Q: What does WC give for Hg3Pb2SnCa3O6Cl6 [#8] (remark: doubtful: it includes the strain energy of another functional's geometry)?
A: The mixing enthalpy with respect to Cm CaPbHgO2Cl2 and Cm CaSnHgO2Cl2 is -2.409 meV per atom.